Computed values

According to r2SCAN meta-GGA, Y5In3Al (P6_3/mcm) has a magnitude of CQ(Al) of 0.293 MHz and a highest nuclear quadrupole resonance frequency of aluminum of 0.088 MHz.
According to r2SCAN+rVV10, BaCdSb2 (I4/mmm) has an interband contribution to ε2 at 0.5 eV of 7.3, an interband contribution to ε2 at 0.75 eV of 9.9, an interband contribution to ε2 at 1 eV of 4.6, an interband contribution to ε2 at 1.25 eV of 3.3, an interband contribution to ε2 at 1.5 eV of 3.1 and an interband contribution to ε2 at 2 eV of 4.8.
At the r2SCAN meta-GGA level, CaNi2RhGa4 (R-3m) shows a nearest-neighbour bond length d(Ni–Ga) of 2.43 angstrom, a nearest-neighbour bond length d(Rh–Ga) of 2.55 angstrom and a nearest-neighbour bond length d(Ca–Ga) of 3.07 angstrom.
According to r2SCAN meta-GGA, CrFe3B2 (Fmm2) has a first-neighbor distance r(B–B) of 2.11 angstrom, a nearest-neighbour bond length d(Fe–B) of 2.16 angstrom and a nearest-neighbour bond length d(Cr–B) of 2.17 angstrom.
According to r2SCAN meta-GGA, CoZn8 (I4/mmm) has a theoretical band-gap energy of 0.00 eV.
According to r2SCAN meta-GGA, La3Rh2Si4 (C2/m) has an average imaginary part of the interband relative permittivity (800–2500 nm) of 31.
At the r2SCAN meta-GGA level, YbAg2 (I4/mmm) shows a maximum spin moment within an atomic sphere of 0.21 Bohr magnetons.
At the r2SCAN meta-GGA level, Ta3C2 (P-3m1) shows an average volume of tantalum atoms by Bader partitioning of 13.9 Å^3 and an average volume of carbon atoms by Bader partitioning of 11.1 Å^3.